Calculated properties

Within r2SCAN+D3(BJ), tetragonal Bi₂OS₂ (space group P4/nmm) (+3% (001) biaxial strain) is found to have a lowest zone-centre optic mode frequency (negative when imaginary) of -88.00 cm-1.

Within r²SCAN, rhombohedral Y₃NO₃ (space group R3̄m) is found to have a lowest zone-centre optic mode frequency (negative when imaginary) of 94.04 cm-1, a lattice thermal conductivity at 300 K, averaged over x, y and z of 15.85 W m⁻¹ K⁻¹, an in-plane (⊥ c) lattice thermal conductivity at 300 K of 14.70 W m⁻¹ K⁻¹, a lattice thermal conductivity κ_L along c at 300 K of 18.16 W m⁻¹ K⁻¹ and a mean phonon thermal conductivity κ_ph at 300 K, excluding phonon-isotope scattering of 15.86 W m⁻¹ K⁻¹.

Within HSE06, tetragonal ordered Sn₀.₅Si₀.₂₅Ge₀.₂₅O₂ (space group I4̄m2) is found to have a cell volume per atom of 11 Å³/atom.

Within r²SCAN, tetragonal Rh (space group I4/mmm) is found to have a theoretical density of 12.11 g/cc, a nearest-neighbor distance averaged over all atoms of 2.659 angstrom, an a-axis lattice constant of 3.258 angstrom, a cell parameter along the c axis of 2.659 angstrom and a mean distance between the rhodium site and the 10 closest atoms of 2.660 angstrom. Experiment gives Rh (Fm-3m) a density of 12.41 g/cm³ (at STP).

Within r²SCAN, trigonal Mo₃TiS₄Te₄ (space group P3m1) (remark: doubtful: it includes the strain energy of another functional's geometry) is found to have an enthalpy of formation of -0.7 eV per atom.

Within HISS, SnB2TiO6 (space group R-3) (+1.6% biaxial strain in the (11-20) plane) is found to have a calculated lowest direct band-gap energy E_dir of 3.845 eV.

Within HSE06, tetragonal Ta₃Pd₂ intermetallic (space group I4/mmm) (under biaxial strain of +2% in the (001) plane, other dimensions fixed) is found to have a density of electronic states g(E) within roughly 0.2 eV on either side of the Fermi level of 0.559 states/eV per atom, an elastic strain energy of 19.65 meV/atom and an average in-plane normal stress (+ tensile, − compressive) of 8.928 GPa.

orthorhombic ordered In₀.₆Ga₀.₄P₀.₆As₀.₄ (space group Imm2) (-1% (001) biaxial strain) was studied in MACE-MPA-0+D3(BJ) (machine-learned potential) (remark: without LO-TO splitting), where its highest Γ-point phonon frequency equals 348 cm-1.

Within QSGW, trigonal ZnO (zinc oxide) (space group P3m1) is found to have a calculated energy band gap of 3.8 eV. Experimentally, ZnO (phase not stated) has a band gap of 3.4 eV (bulk, experimental value).

cubic HfRhP (hafnium rhodium phosphide) (space group F4̄3m) was studied in GGA-PBEsol (remark: doubtful), where its ε_∞ (isotropic average) equals 16.00 and its static refractive index n(0) averaged over directions equals 4.000.

trigonal YAgS₂ (yttrium silver sulfide) (space group P3̄m1) was studied in LDA, where its cell volume per atom equals 20 Å³/atom.

rhombohedral MgCa₂N₆C₆O₆ (space group R3̄) was studied in r2SCAN+D3(BJ)-ATM, where its ε_∞ (isotropic average) equals 3.330, its static refractive index n(0) averaged over directions equals 1.825 and its optical birefringence (extraordinary minus ordinary) equals -0.314.

CdI2-type VI2 (space group P-3m1) (+3% uniaxial strain along [1-100]) was studied in GAM, where its maximum site-projected spin moment equals 2.808 μB.

Within GGA-PBEsol, monoclinic BiGaS₃ (bismuth gallium sulfide) (space group P2₁/m) is found to have a low-frequency dielectric constant of 18.

tetragonal ordered Mg₀.₅Hg₀.₅Se (space group I4̄2d) was studied in SCAN, where its cell volume per atom equals 27 Å³/atom.

Within HSE06, triclinic CaPtSe₆ (calcium platinum selenide) (space group P1̄) (in the BaPtSe₆ lattice) is found to have a calculated lowest direct band-gap energy E_dir of 1.571 eV.